Within r²SCAN, a neutral missing Ta atom (next to 1 Co, 4 Mo and 3 Ru) in CoMo2RuTa4 [R-3m] (32-atom host supercell) is found to have a DOS within ~0.4 eV of E_F of 0.607 states/eV per atom, a near-E_F spin polarization of 4.45 %, a total magnetic moment per cell of 3.45 μB and a largest local spin magnetic moment μ_spin of 1.471 μB. Within r²SCAN, Cu incorporated on the Zn sublattice in Y3Zn [P4/mmm] (sublattice concentration 1/8) is found to have a DOS within ~0.4 eV of E_F of 1.214 states/eV per atom. As incorporated on the Si sublattice (8-fold site) in Hf5Si4 [P6_3/mcm] (As doping level: 12.5%) was studied in rev-vdW-DF2, where its DOS within ~0.4 eV of E_F equals 0.392 states/eV per atom. N2Sc3 [P-3m1] was studied in GGA-PBEsol, where its DOS within ~0.4 eV of E_F equals 0.358 states/eV per atom. Within r²SCAN, a neutral Se vacancy (site 3 of 3) in TiSnS2Se2 [Cm] (36-atom cell) is found to have a DOS within ~0.4 eV of E_F of 0.318 states/eV per atom. Within GGA-PBEsol, a neutral Sr vacancy in Ba2SrIn [P4mm] (32-atom cell) is found to have a DOS within ~0.4 eV of E_F of 1.211 states/eV per atom. P incorporated on the S sublattice (site 3 of 3) in MoS3Se7Ta4 [Cm] (sublattice concentration 1/9) was studied in BEEF-vdW, where its DOS within ~0.4 eV of E_F equals 0.545 states/eV per atom. Within HSE, Sc incorporated on the Zr sublattice (8-fold site) in Ge4Zr5 [P6_3/mcm] (sublattice concentration 1/20) is found to have a DOS within ~0.4 eV of E_F of 0.435 states/eV per atom.